TaTi3Si3Ge (Pm) by DFT (PBEsol) -> mean distance between the tantalum site and the 12 closest atoms 2.790 Å